First-principles data

According to DFT-r2SCAN, the complex formed by phosphorus replacing silicon and hydrogen at an interstitial site (P_Si–H_i) in β-silicon nitride (space group No. 176) (charge state -2, C1 symmetry) has a bond length H-N (at the defect) of 1.023 Å, a distance H···N (to the nearest acceptor that the defect's H faces) of 2.049 Å and a net spin moment of 0 μB.
At the DFT-r2SCAN level, the complex formed by indium replacing gallium and hydrogen at an interstitial site (In_Ga–H_i) in α-gallium nitride (Cs-symmetric defect, net charge +1) shows a bond length H-N (at the defect) of 1.028 Å, a distance H···N (to the nearest acceptor that the defect's H faces) of 2.233 Å and a net spin moment of 0 μB.
According to HSE06 at r2SCAN's lattice, the complex formed by boron replacing aluminum and hydrogen at an interstitial site (B_Al–H_i) in wurtzite aluminum nitride (Cs-symmetric defect, net charge +1) has a bond length H-N (at the defect) of 1.009 Å, a distance H···N (to the nearest acceptor that the defect's H faces) of 2.346 Å and a mean distance from B to 3 N neighbours (for the defect's B) of 1.524 Å.